Simulation summary

When the reaction Sc(cyclo[CCHCHCHCH])(Me-amd)(Cp)* → Sc(Me-amd)(Cp)* + cyclo[CCHCHCHCH]* on Sc/Si-terminated ScSi(010) (axes c < a < b) (Me-amd: N,N'-dimethylacetamidinate) is calculated with r²SCAN+rVV10//rev-vdW-DF2 (remark: this method puts whole depositions too far uphill; an adsorbate's ring lies on the surface, and has nearly left its metal), the ΔrE for separately adsorbed species is 0.05 eV.
We ran r²SCAN+rVV10 on the reaction Mg-O + NH3 → Mg-NH2 + H-O of one molecule with one Mg-O bond in amorphous CaMgSi2O6 (at one 2.19 Å bond picked as typical, with the attacked Mg bonded to 6 O, and the leaving O to 1 Si, 2 Mg and 1 Ca at angles of 93°, 113° and 138° to the bond) (remark: this method missed its lab check on reaction energies; a learned potential made the glass; other bonds change too; the search is unsure in glasses with a metal) and found that its ΔE_rxn (vs. free molecule + empty glass, negative = favourable) is 1.49 eV.
When the H-transfer step from adsorbed CHCHCH to the Rh(100) surface, CHCHCH* → CHCHC* + H* is calculated with r²SCAN+rVV10//rev-vdW-DF2 (remark: not checked against measurements), the ΔrE for separately adsorbed species is 0.18 eV.
When the reaction cyclo[CH(SiI2)CHCHCHCH]* → (Cp)* + SiI2* on Ni/Si-terminated NiSi(010) (axes b < a < c) is calculated with r²SCAN+rVV10//rev-vdW-DF2 (remark: not checked against measurements; a bond is so stretched that an adsorbate may be little more than its pieces), the ΔrE for separately adsorbed species is -0.37 eV.
When the etch step (*N)2HfF2 + HF(g) → (*N)HfF3 + *NH (HF breaking the Hf-N back bond; once the site has reacted with 1 HF; Hf in place of the reacting Si atom; the site also has a dative bond to *NH; the site also has a dative bond to *NH2) on β-Si3N4(0001) with 6.0 NH2 and 6.0 NH per nm² (1.50 nm² cell) is calculated with r²SCAN+rVV10 (remark: not checked against measurements; other bonds change too), the product energy relative to the separated reactants at the best site found is -1.50 eV.
When O atom transfer from adsorbed CH3C(O)CHC(CH2)O to the Al-terminated Ni2Al3(10-11) surface, leaving CH3CCHC(CH2)O* is calculated with r²SCAN+rVV10//rev-vdW-DF2 (remark: not checked against measurements), the ΔrE for separately adsorbed species is -0.82 eV.
We ran ωB97M-V//r²SCAN+rVV10 on the ligand transfer F* + Zn(CH3)2 → CH3* + ZnF(CH3), which hands CH3 to a top La atom (originally bonded to 9 F) on LaF3(0001) (1.33 nm² cell) (remark: not checked against measurements; the ligand ends on another atom) and found that its energy of reaction between the separated reactants and the separated products is 1.87 eV and its E_des of the gaseous product is 0.89 eV.
When the reaction O-H* + O-SiH2(NEt2)* → (O)2SiH2* + HNEt2 (later ligand exchange; following O-H* + SiH2(NEt2)2 → O-SiH2(NEt2)* + HNEt2; the grafted Si is bonded to one O of the surface) on hydroxylated monoclinic HfO2(-111), with 2.3 terminal OH and 2.3 bridging OH per nm² (1.31 nm² cell) is calculated with RPBE//r²SCAN+rVV10 (remark: not checked against measurements), the reaction energy to the separated products, at the best site found is -0.79 eV.
When the etch step (*Si)2(*SiI)SiI + Br(g) → (*Si)2SiIBr + *SiI• (Br• breaking the Si-Si dimer bond) on dimer-reconstructed Si(100)-(2×1) surface with each dimer atom capped by one I (1.18 nm² cell) is calculated with rev-vdW-DF2//r²SCAN+rVV10 (remark: not checked against measurements; includes the strain of a crowded layer; other bonds change too; without the halogen atom's spin-orbit coupling), the lowest reaction energy found among the sites, separated reactants to product is -0.13 eV.
We ran RPBE//r²SCAN+rVV10 on the etch step (*O)3Si(OH) + HF(g) → (*O)2SiF(OH) + *OH (HF breaking the Si-O back bond, with a neighbouring group of the surface as the proton's relay) on a-SiO2 with 4.1 OH/nm² (at a site where one Si atom starts bonded to O at 1.60, O at 1.63, O at 1.64, O at 1.64 Å, 1.45 nm² cell) (remark: not checked against measurements; one patch of a glass that a learned potential made; one site of one small amorphous model; the surface is metastable, as it has a lower form) and found that its E(product) − E(separated reactants) is 0.32 eV and its lowest reaction energy found among the sites, separated reactants to product is -1.27 eV.
When the etch step CCl4(g) → CCl (on 4 Ni) + 3 Cl (each on 4 Ni) (CCl4 breaking its C-Cl bond) on clean Ni(100) (0.96 nm² cell) is calculated with RPBE//r²SCAN+rVV10 (remark: not checked against measurements), the E(product) − E(separated reactants) is -5.81 eV.
When the elementary step Si3H8* → SiH3SiHSiH3* + H* on tetragonal MoSi2(112) (Si termination) with C6H6 pre-adsorbed at 1.8 per nm² (1.65 nm² cell) is calculated with optB88-vdW//rev-vdW-DF2 (remark: not checked against measurements; an adsorbed state may be short-lived), the ΔrE for separately adsorbed species is -0.77 eV.
We ran r²SCAN+rVV10//rev-vdW-DF2 on the reaction CH3* → CH2* + H* on Al-terminated γ-TiAl(110) precovered with 10.2 CH3 per nm² (1.37 nm² cell) (remark: not checked against measurements; the surface itself rearranges; the layer rearranges into a lower form than its reference; the layer has a lower arrangement that the search missed; may include a further rebuilding of the surface; the slab's lower magnetic state isn't used) and found that its ΔrE for separately adsorbed species is -1.26 eV.
We ran PBE0-D3(BJ) on r²SCAN+rVV10 geometries on the reaction Si-C + CH3OH → Si-OCH3 + H-C of one molecule with one Si-C bond in H-free a-SiO_xC_y with 9 at.% C (cell composition Si42C10O64) (at one 1.97 Å bond picked for a low product, with the attacked Si bonded to 3 O and 1 C, and the leaving C to 4 Si at angles of 100°, 110° and 111° to the bond) (remark: the same calculation in r2SCAN+rVV10 missed its lab check on reaction energies; the glass is a bond-switching model) and found that its ΔE_rxn (vs. free molecule + empty glass, negative = favourable) is -2.67 eV.
When dissociation of adsorbed Al(CH3CH(CH2)CH3)I into adsorbed AlI and adsorbed CH3CH(CH2)CH3 on Al-terminated D023-ZrAl3(110) is calculated with rev-vdW-DF2 (remark: this method puts whole depositions too far uphill), the ΔrE for separately adsorbed species is 0.43 eV.
When the reaction HfHCpCl* → HfCpCl* + H* on Hf/N-terminated HfN(100) is calculated with rev-vdW-DF2 (remark: this method puts whole depositions too far uphill), the ΔrE for separately adsorbed species is 0.62 eV.
We ran rev-vdW-DF2 on the reaction Cu(hfac)2* → Cu(hfac)* + hfac* on Al/Cu-terminated θ-CuAl2(101) (hfac: hexafluoroacetylacetonate) (remark: this method puts whole depositions too far uphill; a bond is so stretched that an adsorbate may be little more than its pieces; the surface itself rearranges) and found that its ΔrE for separately adsorbed species is -1.54 eV.
We ran rev-vdW-DF2 on H loss from SiH2Cl2* to give SiHCl2* and H* on the Si-terminated (112) facet of tetragonal-phase WSi2 already carrying 12.9 O adatoms per nm² (1.24 nm² cell) (remark: not checked against measurements; the surface itself rearranges; may include a further rebuilding of the surface) and found that its ΔrE for separately adsorbed species is -0.30 eV.
We ran rev-vdW-DF2 on r²SCAN+rVV10 geometries on the reaction Si-Si + NH3 → Si-NH2 + H-Si of one molecule with one Si-Si bond in amorphous hydrogenated silicon-rich nitride (SiN:H) with 13 atomic percent hydrogen (simulation cell Si52N56H16) (mean over 3 typical bonds) (remark: the same calculation in r2SCAN+rVV10 missed its lab check on reaction energies; the glass is a bond-switching model; many such bonds gave no path) and found that its ΔE_rxn (vs. free molecule + empty glass, negative = favourable) is 0.92 eV.
We ran RPBE//rev-vdW-DF2 on the reaction SiCH3* + H* → CH4* + Si* on W(110) (remark: not checked against measurements) and found that its ΔrE for separately adsorbed species is 0.78 eV.
We ran RPBE//rev-vdW-DF2 on the elementary step CCHCHCO* + * → CHCHC* + CO* on Ir(100) (remark: not checked against measurements) and found that its ΔrE for separately adsorbed species is -0.80 eV.
We ran RPBE//rev-vdW-DF2 on the reaction CCC* → C2* + C* on Al/Cu-terminated η2-CuAl(001) (axes b < c < a) (remark: not checked against measurements) and found that its ΔrE for separately adsorbed species is -0.12 eV.
We ran r²SCAN+rVV10 on the reaction Si-O + NH3 → Si-NH2 + H-O of one molecule with one Si-O bond in amorphous Y2Si2O7 (at one 1.65 Å bond picked for a low product, with the attacked Si bonded to 4 O, and the leaving O to 1 Si and 2 Y at angles of 92° and 122° to the bond) (remark: this method missed its lab check on reaction energies; a learned potential made the glass; other bonds change too; the search is unsure in glasses with a metal) and found that its ΔE_rxn (vs. free molecule + empty glass, negative = favourable) is -0.02 eV.
We ran r²SCAN+rVV10//rev-vdW-DF2 on the reaction cyclo[CH2CHCHCHCHCH]* → C6H6* + H* on Si/Ti-terminated Ti5Si3(0001) (remark: not checked against measurements; run without spin, with rev-vdW-DF2's change with spin added; the program warned about an electronic state) and found that its ΔrE for separately adsorbed species is -1.35 eV.